DFT results

We ran r2SCAN+rVV10 on a C atom (bonded to 3 H and N; C-N 1.48 Å; one of 4 alike) of intact adsorbed ZrCp(NMe2)3 on clean β-Si3N4(0001) surface (adsorbed at a surface density of 0.67 × 10¹⁴ per cm²) (remark: the surface is metastable, as it has a lower form; partly dissociated, with a bond stretched by over 18%) and found that its shortest C–H bond length is 1.08 Å, its d_max(C–H) is 1.09 Å and its Δz above the uppermost heavy atom of the adsorbate-free surface is 1.8 Å.